Simulation summary

Task: estimate the MACE-MPA-0 (machine-learned potential) result for TiCuAl3 in P3m1.
Answer: volume 16 Å³/atom